Simulation summary

DFT (r2SCAN) run on ordered InP0.875Sb0.125 (R3m, No. 160), point defect v(In)^0 (site 1 of 8), 48-atom supercell (remark: doubtful: the moment doesn't fit the electron count, so bands are partly filled on this k-mesh) finished: net spin magnetisation per cell = 2.111 μ_B, highest spin moment of any atom = 0.464 μ_B
DFT (r2SCAN) run on SrAlSiN3 (P21, No. 4), point defect Si(Al)^0, 48-atom supercell (remark: doubtful) finished: net spin magnetisation per cell = 0.000 μ_B, highest spin moment of any atom = 0.000 μ_B